clean (110) surface of tungsten, tetrakis(dimethylamido)hafnium adsorbed on a full inhibitor layer of benzotriazole (bound by benzotriazole → C6H5N3*; 2.0 per nm²), less one molecule per cell,, 1.48 nm² slab cell, gas phase at 10 Pa by transition-state theory on r²SCAN+rVV10 (remark: not checked against measurements; with estimated vibrations) -> log10 of the equilibrium fractional coverage by the intact molecule, ignoring reactions (250 °C) 0.0
silicon, Fe–B complex (Fe_i–B_Si), charge +1, spin 2, about Cs symmetry, nucleus: Si with 1 B at 2.17 Å, 3 Si at 2.37 to 2.47 Å and 1 Fe at 2.54 Å, 2.54 Å from the atom with the most spin, mean of 2 alike by HSE06 (remark: the isotropic part lacks core polarization) -> isotropic ²⁹Si hyperfine coupling a -4.90 MHz, axial ²⁹Si hyperfine coupling b (A∥ = a + 2b) -2.19 MHz
Q³ α-cristobalite SiO2(101) surface (4.9 SiOH nm⁻²), band of the rock of CH3 bonded to O (6 modes per cell) at the reacting site after the step O-H* + Hf(OMe)4 → O-Hf(OMe)3* + MeOH, 1.6 nm² surface cell by r²SCAN+rVV10 (remark: not checked against measurements; the product may have lower forms) -> infrared intensity (per cell, field normal to the surface) 8.4 km/mol
clean (110) surface of molybdenum, reaction HfCl4 → HfCl3* + Cl* at a full inhibitor layer of (dimethylamino)trimethylsilane (bound by SiMe3(NMe2) → SiC5H14N* + ½ H2; 2.0 per nm²), less one molecule per cell,, 1.54 nm² slab cell, gas phase at 10 Pa by transition-state theory on optB88-vdW//r²SCAN+rVV10 (remark: not checked against measurements; with estimated vibrations) -> Arrhenius activation energy of the reaction from the adsorbed state (250 °C) 0.17 eV, log10 of the rate constant of the reaction from the adsorbed state in s⁻¹ (250 °C) 11.5, log10 of the reverse rate constant in s⁻¹ (250 °C) 12.0, log10 of the forward rate per site in s⁻¹, ignoring the reverse reaction (250 °C) 4.1
amorphous HfO2 on amorphous Al2O3, O vacancy (charge 0; 0.3 Å into the amorphous Al2O3 from the interface; nearest its centre are Al at 1.6 Å, Hf at 1.8 Å and Hf at 2.1 Å) in a stack by PBEsol on HSE06 geometries (remark: atoms' shifts narrowly missed their lab check; one small model of the interface) -> initial-state Al 2p binding-energy shift caused by the defect (one atom 1.6 Å from the defect's centre) -0.02 eV, initial-state Hf 4f binding-energy shift caused by the defect (one atom 1.8 Å from the defect's centre) -0.04 eV, initial-state Hf 4f binding-energy shift caused by the defect (one atom 2.1 Å from the defect's centre) -0.23 eV, initial-state O 1s binding-energy shift caused by the defect (one atom 2.4 Å from the defect's centre, the 3rd highest in value of 3 sorts there) 0.02 eV, initial-state O 1s binding-energy shift caused by the defect (one atom 2.4 Å from the defect's centre, the 2nd highest in value of 3 sorts there) 0.26 eV, initial-state O 1s binding-energy shift caused by the defect (one atom 2.4 Å from the defect's centre, the highest in value of 3 sorts there) 0.44 eV
a-InGaZnO4 (cooling rate 3 K/ps), O atom (neighbours Ga at 1.87 Å (which has 4 O), Zn at 1.99 Å (4 O), In at 2.04 Å (5 O)), sample 2, generated by quenching, no defect introduced, smeared by 1 eV, energy axis anchored to the peak position measured for ZnO by r²SCAN with half a core hole (remark: such values missed their lab check; a learned potential made the glass) -> onset of the O K-edge absorption (where the cross-section reaches 0.25 Mb) 531.50 eV, centroid of the O K-edge absorption (over 528 to 548 eV) 538.63 eV, peak energy of the O K-edge absorption (1st of 2 peaks) 535.7 eV, peak energy of the O K-edge absorption (2nd of 2 peaks) 544.4 eV
intermetallic LiRuGa2 (space group Fm-3m) by LAK (remark: not checked against measurements) -> product ρλ of resistivity and mean free path (constant mean free path) 8.81 ×10⁻¹⁶ Ω m²
Mo(NH)Br2* rearrangement to Mo(HBr)NBr* over Mo/N-terminated β-Mo2N(001) by RPBE//rev-vdW-DF2 -> activation barrier from the adsorbed reactant 2.01 eV
adsorbed CH3CH(CH3)O on the Si/Ti-terminated (0001) surface of Ti5Si3, supercell area of 1.44 nm² by RPBE//rev-vdW-DF2 (remark: not checked against measurements; its magnetic state may differ from rev-vdW-DF2's) -> mean formation energy per adsorbate (2.1 per nm², against CH4(g), H2O(g) and H2(g)) 1.02 eV
monoclinic hafnium oxide (space group P21/c), vacancy–Ti complex (VO–TiHf), charge -1, spin 1/2, on the O site with 3 Hf at a mean 2.08 Å, about C1 symmetry, nucleus: Hf with 7 O at 2.05 to 2.24 Å, 3.55 Å from the atom with the most spin by PBEsol on HSE06 geometries (remark: hardly checked against measurements for such a metal; the isotropic part lacks core polarization) -> isotropic ¹⁷⁷Hf hyperfine coupling a 7.93 MHz, axial ¹⁷⁷Hf hyperfine coupling b (A∥ = a + 2b) -0.22 MHz
ruthenium, diffusion of the Pt_Ru-V_Ru complex, path: the lowest for long-range travel within one plane by PBEsol (remark: a rival form or path lies close; this method missed its lab check) -> migration barrier at a hydrostatic volume change of -1.5% 2.639 eV, migration barrier at a hydrostatic volume change of +1.5% 2.463 eV, migration barrier at -2% biaxial strain in the (001) plane 2.672 eV, migration barrier at +2% biaxial strain in the (001) plane 2.363 eV, migration barrier at -1% strain under uniaxial stress along [100] in the most favourable orientation 2.517 eV, migration barrier at +1% strain under uniaxial stress along [100] in the most favourable orientation 2.489 eV
[Fe(C3H4N2)(OH)(H2O)4]²⁺(aq), octahedral, sextet, ligand bound by 1 ring N, protonated at ring N; ligand, in any protonation state: imidazole by ωB97M-V/SMD//B3LYP-D4 with 12 explicit outer waters (remark: a structure keeps a stray imaginary mode) -> total intrinsic atomic orbital charge on the outer waters 0.59 e